First-principles data

With RPBE ΔSCF on r2SCAN+rVV10 geometries, we obtain for a surface Ir atom (bonded to 9 Ir, and to C of the adsorbate; 1.1 Å below the adsorbate-free surface's top heavy atom) beside intact adsorbed hexafluorobutadiene on O-covered Ir(111) (0.25 ML, fcc sites, 2×2) (coverage 0.98 per nm²) (remark: its lab check passed, but had no case like this; at best metastable, as a reacted form is lower; a bond of the surface opens) an Ir 4f7/2 core-electron binding energy (CEBE) from EF on a scale anchored to one measured line of 60.44 eV and an iridium 4f7/2 core-electron binding energy shift (ΔCEBE) from the same level in the substrate of -0.37 eV.